DFT results

| compound | case | theory | remark | activation energy from the adsorbed state [eV] | transition-state energy relative to the separated reactants [eV] |
|---|---|---|---|---|---|
| α-quartz SiO2(10-10) with 7.6 vicinal silanols per nm² | etch step (*O)SiF3 + HF(g) → *OH + SiF4(g) (HF breaking the last Si-O back bond, with a neighbouring group of the surface as the proton's relay; once the site has reacted with 2 HF), cell area 1.31 nm² | HSE06-D3(BJ)//r2SCAN+rVV10 with a ωB97M-V cluster correction | r2SCAN+rVV10 missed its lab check on barriers; a higher saddle may lie on the way; other bonds change too; the saddle covers only a later part of the step | 0.81 | 0.24 |